r2SCAN meta-GGA run on NbWMn6 in P4/mmm finished: volume = 14.8 Å³ per atom
HSE06 hybrid DFT run on Na10Ni7Al12O36 in C2/m finished: calculated least direct gap = 3.27 eV, density = 3.92 g/cm³, energy above competing phases = 58 meV/atom